| Formula | Space group | Case | Functional | Remark | ΔE relative to P63mc (form 1) [meV atom⁻¹] |
|---|---|---|---|---|---|
| 6H-ZnS | - | starting from P63mc structure 2 | DFT-LDA | - | -0.64 |
| 2H-SiC | P6_3mc, hexagonal | hexagonal wurtzite as starting point | r2SCAN meta-GGA | doubtful: it includes the strain energy of another functional's geometry | 3.96 |